First-principles data

adsorbate-free Ru(0001), surface Ru atom (bonded to 9 Ru, and to Si of the adsorbate; level with the adsorbate-free surface's top heavy atom; one of 2 alike) beside intact adsorbed SiCl2, adsorbate coverage of 0.99 per nm² by RPBE ΔSCF on r2SCAN+rVV10 geometries (remark: its lab check passed, but had no case like this; at best metastable, as a reacted form is lower) => Ru 3d5/2 XPS peak position on a Fermi-referenced binding-energy scale calibrated with one measured line 279.59 eV, EB(Ru 3d5/2) − EB(substrate Ru 3d5/2) -0.40 eV